Simulation summary

Crystal & Method & Interlayer binding energy [meV/Å^2] & Vertical distance between the layers [Å] & Interface dipole Δ [eV] \\
\hline
GaS on In2Se3-up & r2SCAN+rVV10 & 12.5 & 3.47 & -0.123 \\